formula  space group  system  theory  result
MoRu3Ni2  Amm2  -1% uniaxial strain along [100]  r2SCAN meta-GGA  unit-cell edge length a 4.200 angstrom; lattice parameter b 2.687 angstrom; cell length c 13.70 angstrom; density 11.09 g/cc; mean nearest-neighbor separation 2.585 angstrom; shortest Mo–neighbor distance in the first coordination shell 2.564 angstrom
InNi6Mn  No. 123  -  GGA-PBEsol  volume 11.6 Å³/atom
Na3ClI2  Imm2  -  HSE06 hybrid DFT  theoretical direct band gap 4.661 eV
β-zinc pyrovanadate  -  -4.5% biaxial strain in the (001) plane  HSE06 hybrid DFT  maximum distance from Zn to its first-shell neighbors 2.350 angstrom
Rh6PdPt  Cmmm  -  MACE-MPA-0 (machine-learned potential)  B0 253 GPa
Y4GeBiSe2  No. 74  at 0.5 GPa  r2SCAN meta-GGA  maximum distance from Se to its first-shell neighbors 3.068 angstrom; ΔV/V0 -0.728 %
PtPd2Yb  No. 123  -  r2SCAN+D3(BJ)-ATM  average band velocity magnitude at EF 0.717 10⁵ m/s
Al2IrSr2  No. 12  on the lattice of Sr2IrGa2  r2SCAN meta-GGA  DOS within ~0.2 eV of EF 0.601 states/eV per atom
ordered Sc2Al0.5In0.5Si2  No. 83  -  r2SCAN meta-GGA  unit-cell edge length a 6.724 angstrom; cell length c 3.985 angstrom; density 4.000 g/cc; mean nearest-neighbor separation 2.576 angstrom; shortest Al–neighbor distance in the first coordination shell 2.578 angstrom; maximum distance from Al to its first-shell neighbors 2.578 angstrom
Pb4Sb6S13  No. 1  at 1 GPa  rVV10  theoretical direct band gap 0.970 eV
Ca5B3O9F  No. 8  +4.5% shear strain between [100] and [010]  GGA-PBEsol  median energy of optical excitations 10.13 eV; strain energy Es 4.020 meV/atom; shear stress τ 2.263 GPa
NbSiC2  No. 156  -  PET-OMat-S (machine-learned potential)  VRH shear modulus G 51.57 GPa; isotropic Young's modulus in the Voigt–Reuss–Hill (VRH) scheme 141.7 GPa; elastic constant C11 319.3 GPa; elastic constant C12 110.8 GPa; elastic constant C13 116.3 GPa; elastic constant C33 357.4 GPa
GaZnY  No. 44  -  PET-OMAD-S (machine-learned potential)  ΘD (elastic) 361.8 K
W2SrO6  No. 12  -  r2SCAN-L  volume 14.1 Å³/atom
MgLaPO  No. 166  -  r2SCAN meta-GGA  density 4.408 g/cc; mean nearest-neighbor separation 2.447 angstrom; unit-cell edge length a 4.156 angstrom; cell length c 31.77 angstrom; mean bond length between the Mg site and its 4 nearest neighbours 2.554 angstrom
Ti4V2C3N3  No. 156  -  PBEsol+SOC  DOS within ~0.4 eV of EF 0.756 states/eV per atom; maximum local spin moment 0.369 μ_B; maximum magnitude of the site-projected orbital moment 0.007 μ_B
ordered Sr0.5Ca0.5MgZnGe2  No. 21  +2% uniaxial strain along [001]  r2SCAN meta-GGA  volume 21.3 Å³/atom
Zr4SnC2Sb  P-6m2  -  MS-B86bl  theoretical bandgap 0.00 eV
AlZr3N  No. 63  +3% uniaxial strain along [010]  GGA-PBEsol  theoretical bandgap 0.00 eV
MnZn2PN4  No. 38  -  MACE-MPA-0 (machine-learned potential)  volume 11.1 Å³/atom
MnFe5GeGa  Amm2  +1.5% uniaxial strain along [010]  r2SCAN meta-GGA  DOS within ~0.2 eV of EF 0.600 states/eV per atom; spin polarization P close to the Fermi level -30.69 %; maximum local spin moment 2.751 μ_B
ordered In0.6Al0.4As0.4Sb0.6  No. 160  -1% biaxial strain in the (0001) plane  GGA-PBEsol  strain energy Es 1.922 meV/atom; average in-plane stress (tensile positive) -1.040 GPa
C4Cl3CoO4Ge  No. 146  on the lattice of C4Cl3CoO4Sn  HSE06+D3  theoretical bandgap 4.67 eV
AlAuSe2  No. 122  -  HSE06 hybrid DFT  volume 24.2 Å³/atom